crystal; symmetry; measured; theory; theoretical E_g (direct) [eV]
tetragonal Bi2Mo3O12 (bismuth molybdenum oxide); P-4, #81; Bi2Mo3O12 (P21/c): band gap 2.88 eV; HSE06; 3.97